Simulation summary

[r²SCAN] orthorhombic CsCuO (space group Cmcm, no. 63): density = 4.50 g/cm³, energy above competing phases = -57 meV/atom, cohesive energy = 3.54 eV/atom
[AFQMC on the volume (with the RPA's size correction)] In4AsP3 (space group I-42m): volume by AFQMC = 25.95 Å³ per atom, correction by AFQMC to the volume = -1.7 %, bulk modulus by AFQMC = 77.3 GPa
[HSE06] orthorhombic Sr3As4 (space group Fdd2, no. 43): computed least direct gap = 1.42 eV
[HSE06] Be(OH)2 (space group P212121): computed band gap = 7.5 eV
[the RPA on formation and cohesion (on r²SCAN's orbitals)] rhombohedral CaCN2 (space group R-3m, no. 166): cohesive energy by the RPA = 5.46 eV per atom, formation energy by the RPA = -0.91 eV per atom; vs measured: formation enthalpy -352 kJ/mol, or -0.912 eV/atom (298 K)
[HSE06] Li4CdO3 (space group Imm2): computed band gap = 3.4 eV
[HSE06] HfV2O6 (space group Pbcn): computed least direct gap = 2.21 eV, density = 6.84 g/cm³, energy above competing phases = 30 meV/atom
[r²SCAN] Ti3Te4 (space group P63/m): bulk modulus = 32 GPa
[r²SCAN] rhombohedral MgZrN2 (space group R-3m, no. 166): bulk modulus = 190 GPa
[r²SCAN] rhombohedral ZrNb7 (space group R-3m, no. 166): bulk modulus = 158 GPa
[r²SCAN] orthorhombic Hf3TaGa2 (space group Fmm2, no. 42): volume = 19 Å³/atom
[HSE06] orthorhombic TaVO4 (space group Cmmm, no. 65): computed least direct gap = 2.93 eV, density = 7.40 g/cm³, energy above competing phases = 38 meV/atom
[r²SCAN] tetragonal Ba3In2O6 (space group I4/mmm, no. 139), (001)-oriented surface: ionization energy = 4.4 eV
[r²SCAN] orthorhombic ThNi5P2 (space group Immm, no. 71): density = 9.15 g/cm³, energy above competing phases = 8 meV/atom, cohesive energy = 5.23 eV/atom, states at Fermi level = 0.75 per eV per atom
[HSE06] orthorhombic Si2BP (space group Pmm2, no. 25): computed least direct gap = 0.86 eV
[G0W0 with spin-orbit coupling] stibnite Sb2S3: computed band gap = 1.9 eV; vs measured: band gap 1.7 eV (orthorhombic, 300 K)